Simulation summary

MACE-MPA-0 (machine-learned potential) run on RuRh2Pd (space group P4/mmm) (remark: without LO-TO splitting) finished: highest zone-center phonon = 195 cm-1
EAM (force field) run on Fe2CoNi2 (space group R-3m) (remark: without LO-TO splitting) finished: highest zone-center phonon = 289 cm-1
MACE-MPA-0 (machine-learned potential) run on La5SiTe4 (space group I4/m) (remark: without LO-TO splitting) finished: highest zone-center phonon = 212 cm-1
DFT-PBEsol run on PbCdSnS3 (space group P3m1) (remark: without LO-TO splitting) finished: highest zone-center phonon = 242 cm-1
PET-OMat-S (machine-learned potential) run on Ag5Cu4 (space group Fmm2) (remark: without LO-TO splitting) finished: highest zone-center phonon = 186 cm-1
DFT-PBEsol run on HgZnS2 (space group Cm) (remark: without LO-TO splitting) finished: highest zone-center phonon = 321 cm-1
PET-MAD-S 1.6+D3(BJ) (machine-learned potential) run on YPSe4 (space group P-1) (remark: without LO-TO splitting) finished: highest zone-center phonon = 474 cm-1
DFT-PBEsol run on Hf2Ni4ZnIn (space group P-3m1) (remark: without LO-TO splitting) finished: highest zone-center phonon = 259 cm-1